Compound  Symmetry  System  Theory  Calculated band gap [eV]
SrNiPb2  Cmcm  at 1.5 GPa  r²SCAN  0.00